CoPt4 (I4/mmm), spins ferromagnetic; LDA; N(E) within ~0.4 eV of E_F: 1.356 states/eV per atom; degree of spin polarisation around E_F: -12.36 %; largest on-site spin moment: 1.825 μB
Fe2CoMn3 (P2/m), cell parameters taken from Fe2CoPt3; PBEsol+DMFT; maximum long-time d-shell magnetic moment in the paramagnetic phase: 3.546 μB; maximum equal-time d-shell moment: 3.707 μB
VP2S6 (R3); r²SCAN+D3(BJ); N(E) within ~0.2 eV of E_F: 0.330 states/eV per atom; degree of spin polarisation around E_F: 99.95 %; largest on-site spin moment: 1.392 μB
ordered HfS0.5Se1.5 (P3m1); rev-vdW-DF2; E_form: -1.4 eV atom⁻¹